When CaRhF5 (#15) is calculated with r2SCAN, with faces that PET-OMat relaxed and DFT didn't, the E_f of a 5 nm particle (ML-relaxed slabs, no DFT relaxation) is -2.756 eV/atom. We ran r2SCAN, with faces that PET-OMat relaxed and DFT didn't on CaLaS2F (#129) and found that its E_f of a 5 nm particle (ML-relaxed slabs, no DFT relaxation) is -2.937 eV/atom. We ran r2SCAN, with faces that PET-OMat relaxed and DFT didn't on U2O2TeS (#99) and found that its E_f of a 5 nm particle (ML-relaxed slabs, no DFT relaxation) is -2.528 eV/atom. We ran r2SCAN, with faces that PET-OMat relaxed and DFT didn't on Sr2Zn2O2SeS (#156) and found that its E_f of a 5 nm particle (ML-relaxed slabs, no DFT relaxation) is -1.929 eV/atom. When UMg2Rh2 (#139) (face: (0 0 1)) is calculated with r2SCAN, with faces that PET-OMat relaxed and DFT didn't, the E_f of a 5 nm particle (ML-relaxed slabs, no DFT relaxation) is -0.357 eV/atom. We ran r2SCAN+rVV10, with faces that PET-OMat relaxed and DFT didn't on CsCl-type FeRh and found that its E_f of a 5 nm particle (ML-relaxed slabs, no DFT relaxation) is -0.016 eV/atom. When Hf2Tl2B (#164) (face: (0 0 1)) is calculated with r2SCAN, with faces that PET-OMat relaxed and DFT didn't, the E_f of a 5 nm particle (ML-relaxed slabs, no DFT relaxation) is -0.173 eV/atom. When lanarkite (Pb2O(SO4)) is calculated with r2SCAN, with faces that PET-OMat relaxed and DFT didn't, the E_f of a 5 nm particle (ML-relaxed slabs, no DFT relaxation) is -1.493 eV/atom. When ZnSnF6 (#148) is calculated with r2SCAN, with faces that PET-OMat relaxed and DFT didn't, the E_f of a 5 nm particle (ML-relaxed slabs, no DFT relaxation) is -2.651 eV/atom. We ran r2SCAN+rVV10, with faces that PET-OMat relaxed and DFT didn't on ScGeTe (#139) and found that its E_f of a 5 nm particle (ML-relaxed slabs, no DFT relaxation) is -0.800 eV/atom. When LiRhO2 (#164) (face: (0 0 1)) is calculated with r2SCAN+rVV10, with faces that PET-OMat relaxed and DFT didn't, the E_f of a 5 nm particle (ML-relaxed slabs, no DFT relaxation) is -1.313 eV/atom. When NbSiAs (#129) is calculated with r2SCAN, with faces that PET-OMat relaxed and DFT didn't, the E_f of a 5 nm particle (ML-relaxed slabs, no DFT relaxation) is -0.468 eV/atom. When Na2BaSnTe4 (#121) (face: (0 0 1)) is calculated with r2SCAN+rVV10, with faces that PET-OMat relaxed and DFT didn't, the E_f of a 5 nm particle (ML-relaxed slabs, no DFT relaxation) is -0.999 eV/atom. We ran PBE, with faces that PET-OMat relaxed and DFT didn't on BaScGe (#139) and found that its E_f of a 5 nm particle (ML-relaxed slabs, no DFT relaxation) is -0.476 eV/atom. We ran r2SCAN, with faces that PET-OMat relaxed and DFT didn't on tetragonal BaWO4 and found that its E_f of a 5 nm particle (ML-relaxed slabs, no DFT relaxation) is -2.822 eV/atom. When NbVIn2C (R3m) is calculated with r2SCAN, with faces that PET-OMat relaxed and DFT didn't, the E_f of a 5 nm particle (ML-relaxed slabs, no DFT relaxation) is -0.209 eV/atom.